First-principles data

Crystal, Symmetry, Case, Method, Remark, Result
Pd9CoFe2, P4/mmm, "Pd-site Au (site 1 of 4), 1 in every 36 substituted", r2SCAN, doubtful, density of states N(E) averaged over approximately EF ± 0.4 eV 0.760 states/eV per atom
Au3Mg5, P63/mcm, -, r²SCAN-L, doubtful, density of states N(E) averaged over approximately EF ± 0.4 eV 0.325 states/eV per atom
Hg3CdTe4, P-4m2, "neutral vacant Te site (next to 4 Hg), 32-atom supercell, referenced to the pure elements", PET-MAD-S 1.6 (machine-learned potential), -, ΔEf 2.0 eV
Ti5Mg, P-6m2, "neutral vacant Ti site (site 2 of 3), 24 atoms per supercell", r2SCAN, -, maximum host-atom displacement 0.139 Å
PbClI, P3m1, "2D sheet, thickness of 4 layers", LDA, -, computed lowest direct bandgap 2.156 eV
InLaF6, Fm-3m, "neutral native La interstitial, 32 atoms per supercell", r2SCAN, -, net μ_spin per cell 2.926 μ_B; largest single-site spin moment (m_max) 0.168 μ_B
Sc6ZnAl5, Cmmm, "(010) surface, 21.2 Å film", SG4, -, computed E_gap 0.0 eV
Al3Ga4P2As5, R3m, "Ga-site In (site 3 of 4), 1 in every 12 substituted", r2SCAN, -, energy of substitution 0.4 eV
Ni5Pt5Co2Fe4, Amm2, "Pt-site Pd (next to 2 Co, 4 Fe, 2 Ni and 4 Pt), 1 in every 10 substituted", r²SCAN+rVV10, doubtful: it includes the strain energy of another functional's geometry, energy of substitution 0.3 eV
Zn4La4Si3Ge, C2, -, PBEsol, -, cell volume per atom 22 Å^3/atom
MgSc3Pd2, P4/mmm, -, r2SCAN, -, formation energy from the elements -0.6 eV per atom
Ru2LaGeSi, I4mm, -, PBEsol, -, density of states N(E) averaged over approximately EF ± 0.4 eV 0.503 states/eV per atom
(100) AlGaAs2 surface, Imm2, 7.4 Å thick layer, r2SCAN, -, mean nearest-neighbour distance 2.588 Å; distance between the top and bottom atomic planes of the slab 7.172 Å; minimum atomic pair distance r_min 2.578 Å
LuPtSn, P31m, -, optB88-vdW, -, density of states N(E) averaged over approximately EF ± 0.4 eV 0.374 states/eV per atom
Cu7Cr, Fm-3m, "neutral vacant Cr site, Cu-rich environment, 32 atoms per supercell", r²SCAN+rVV10, -, ΔEf 1.4 eV
(10-10) AlNiSc surface, P-62m, 17.7 Å thick layer, r2SCAN, -, computed E_gap 0.0 eV
Sc2OS2, P4/nmm, -, LDA, -, density of states N(E) averaged over approximately EF ± 0.4 eV 0.214 states/eV per atom
(110) InFe2Ti surface, P4/mmm, 4.2 Å thick layer, PBEsol, doubtful, net spin moment 0.7 μB/atom
(11-20) BiHgAs surface, R3m, 6.0 Å thick layer, PBEsol, -, VBM depth below vacuum 4.5 eV
HfMoZr4N6, Pm, -, r2SCAN, "doubtful: the average over energy may be far from the value at the Fermi level itself, and can even change the other way", density of states N(E) averaged over approximately EF ± 0.4 eV 0.315 states/eV per atom
(001) AlAg surface, P21/m, 19.9 Å thick layer, r²SCAN+D3(BJ)-ATM+SOC, -, WF 4.4 eV
(010) GaIn4Te5 surface, Immm, 6.1 Å thick layer, HSE12s, -, WF 4.4 eV
HfCoGe, P-62c, -, HSE06, -, density of states N(E) averaged over approximately EF ± 0.4 eV 0.277 states/eV per atom
AuPd3Mg4, R-3m, "neutral Pd antisite on the Au site, 32-atom supercell, referenced to the pure elements", PBEsol, -, ΔEf -0.2 eV
ZnCd5Se5Te, P3, "neutral Te antisite on the Cd site (site 3 of 3), 36-atom supercell, referenced to the pure elements", HSE06, doubtful: it includes the strain energy of another functional's geometry, ΔEf 3.1 eV
TiTa2Si3C6, P3m1, "neutral Si antisite on the Ta site (site 2 of 2), 36-atom supercell, referenced to the pure elements", r2SCAN, -, ΔEf -0.2 eV
KTaO3, Pm-3m, "Cs substituting for K, 1 in 8", SevenNet-0 (machine-learned potential), -, energy of substitution 1.5 eV
Pd4CoFe5, Pmmm, -, PET-OMat-S (machine-learned potential), -, elastic-constant Debye temperature TD 310.5 K
YCu3Ga2, P6/mmm, "Sn substituting for Ga, 1 in 12", HSE06, -, energy of substitution 0.6 eV
V4C2PS, P-6m2, "C-site B, 1 in every 8 substituted", r²SCAN+D3(BJ)-ATM, -, density of states N(E) averaged over approximately EF ± 0.4 eV 0.549 states/eV per atom
Fe3Ti2Zr, P4/mmm, "Fe-site Cu (next to 6 Fe, 4 Ti and 4 Zr), 1 in every 12 substituted", BEEF-vdW, -, density of states N(E) averaged over approximately EF ± 0.4 eV 0.610 states/eV per atom
TlSbTeO6, P312, "neutral O vacancy, 27-atom cell, from the pure elements", HSE06, doubtful: it includes the strain energy of another functional's geometry, ΔEf 2.6 eV